DFT results

Formula; Space group; Theory; Longitudinal acoustic velocity (polycrystalline average) [km/s]; Aggregate shear-wave velocity VS [km/s]; Elastic Debye temperature θD [K]; measured
Rb3OI; Pm-3m; SevenNet-0 (machine-learned potential); 2.523; 1.460; 146.3; -
Ta-Nb-Pt compound TaNbPt2; C2/m, monoclinic; DFT-HSE06; 4.875; 2.542; 335.6; -
La-Au-Co compound LaAuCo2; R3m, rhombohedral; DFT-PBEsol; 3.805; 1.818; 229.2; -
Al3 As1 Ga1 P2 Sb1; Cm, monoclinic; GFN1-xTB (tight binding); 5.348; 2.784; 327.7; -
Ge1 Si5 Sn6; Cm, monoclinic; MACE-MPA-0 (machine-learned potential); 4.426; 2.235; 247.3; -
Eu-Pd compound Eu2Pd3; Immm, orthorhombic; DFT-r2SCAN; 3.450; 1.627; 194.2; -
Ba-Sr-Mg compound Ba3SrMg4; Im-3m, cubic; DFT-r2SCAN; 3.230; 1.877; 180.3; -
cesium zinc tin silicide (Cs4Zn2SnSi); Amm2, orthorhombic; HISS; 2.166; 1.068; 103.1; -
Al1 B2 Ga1 N4; Amm2, orthorhombic; DFT-PBEsol; 10.71; 6.377; 1042; -
Cr3Si-type Ta3Pt; -; HISS; 4.879; 2.691; 346.6; -
Ca-Pd-Sn compound Ca2PdSn3; Cm, monoclinic; DFT-PBEsol; 3.868; 2.043; 233.4; -
indium gallium aluminum phosphide (InGa2Al2P5); Cm, monoclinic; DFT-PBEsol; 6.245; 3.519; 421.1; -
Br5 Cl1 Cs1 In2 Y1; P1, triclinic; DFT-PBEsol; 2.015; 0.685; 68.61; -
Ca-Y-Au-Ag compound CaYAuAg; F-43m, cubic; MACE-MPA-0 (machine-learned potential); 3.412; 1.829; 210.6; -
La-Cu-Ga compound LaCuGa; C2/m, monoclinic; DFT-PBEsol; 3.624; 1.785; 218.1; -
Ti4Mo; C2/m; DFT-PBEsol; 5.759; 2.847; 376.3; Ti0.8Mo0.2 (alloy, bcc (β), Im-3m): Debye temperature = 305 K (calorimetric, low-temperature specific heat)